formula & space group & system & functional & remark & result \\
\hline
In$_7$GaP$_8$ & F$\bar{4}$3m & - & r²SCAN+SOC & The undoped crystal's own electrons and holes change the coefficient by 10 μV/K or more up to 10¹⁸ per cm³ at 900 K, and the second set's often at heavier doping and lower temperature too. Those values hang on the gap, and on giving electrons and holes the same relaxation time. r2SCAN usually makes a gap too narrow. HSE06 gives these bands a gap of 1.42 eV & intrinsic conductivity normalised by the relaxation time τ at 600 K 0.00021 ×10¹⁸ per Ω m s; intrinsic conductivity normalised by the relaxation time τ at 900 K 0.011 ×10¹⁸ per Ω m s \\
CaSnIrO$_6$ & P$\bar{3}$1c & - & r2SCAN & - & phonon free energy F$_{ph}$(50 K) 68 meV per atom; phonon free energy F$_{ph}$(100 K) 66 meV per atom; phonon free energy F$_{ph}$(200 K) 57 meV per atom; phonon free energy F$_{ph}$(298 K) 41 meV per atom; phonon free energy F$_{ph}$(600 K) -45 meV per atom; phonon free energy F$_{ph}$(1000 K) -213 meV per atom \\
NdAlO3 & R-3c & - & r2SCAN & without LO-TO splitting & highest-frequency Γ mode without LO–TO splitting 774 1/cm \\
AgInSeS & Cc & - & HSE06+SOC & - & Seebeck coefficient at zero doping and 900 K with 1/τ(E) ∝ DOS(E) -683 μV K⁻¹ \\
Ca3Ni7Zn2 & R-3m & - & r2SCAN & - & energy below which phonons contribute half of the electrical resistivity at 77 K 17 meV \\
maricite-type AgMgVO$_4$ & - & p-type carriers & r²SCAN+SOC & - & Seebeck coefficient (1e+18 cm⁻³ doping, 300 K) 759 μV K⁻¹; Seebeck coefficient (1e+19 cm⁻³ doping, 300 K) 561 μV K⁻¹; Seebeck coefficient (1e+20 cm⁻³ doping, 300 K) 364 μV K⁻¹; Seebeck coefficient (1e+21 cm⁻³ doping, 300 K) 177 μV K⁻¹ \\
Ba$_2$TiSe$_4$ & P2$_1$/m & - & r²SCAN+rVV10 & - & highest phonon frequency ω$_{max}$ 383 1/cm; frequency of the highest longitudinal optical (LO) mode at the Γ point 383 1/cm; average phonon frequency ⟨ω⟩ 134 1/cm; Debye temperature from the mean phonon frequency 258 K; largest frequency gap in the phonon band structure 113 1/cm; phonon zero-point energy E$_{ZP}$ 25.0 meV per atom \\
LaHfNbO$_6$ & P$\bar{3}$1c & temperature: 300 K & r2SCAN & - & median mean free path of heat-carrying phonons 14 nm; median v$_g$ (heat carriers) 2.4 km/s; median heat-carrier lifetime 5.5 ps \\
cobalt digermanide & Cmce & temperature: 300 K & r2SCAN & metallic, and in good metals electrons carry most of the heat; the lattice part leaves out scattering by electrons, so may be too high & electronic contribution to the thermal conductivity at 300 K (Wiedemann–Franz law) 40 W/(m K); a-axis phonon thermal conductivity κ$_{ph}$ 4.8 W/(m K); phonon thermal conductivity along b 6.8 W/(m K); LTC along the c-axis 6.9 W/(m K) \\
AgMn$_2$InS$_4$ & I$\bar{4}$2m & - & r2SCAN & - & specific heat c$_v$ at 298 K 0.397 kJ/(kg K) \\
MgMnInO$_4$ & P4$_1$22 & temperature: 600 K & r²SCAN+U & - & third-order force as a percentage of the second-order force for classical thermal displacements 23; percentage of the inverse lifetime of heat-carrying phonons due to four-phonon collisions 7; percentage of lattice thermal conductivity from wave-like tunnelling 13 \\
Y2ZnRhO6 & P21/c & - & r2SCAN & may be too low, without LO-TO splitting & highest phonon frequency ω$_{max}$ 659 1/cm \\